Sc4Se3Te3 (Cm, #8) by PBE+D3(BJ) => mean distance between the Sc site and its first-shell neighbors 2.819 angstrom
AlScO3 (R3, #146), with the lattice vectors of GaAlO3 by DFT-PBE (remark: doubtful: the result may have an error that comes from the set-up or the analysis) => mean distance between the Sc site and its first-shell neighbors 2.031 angstrom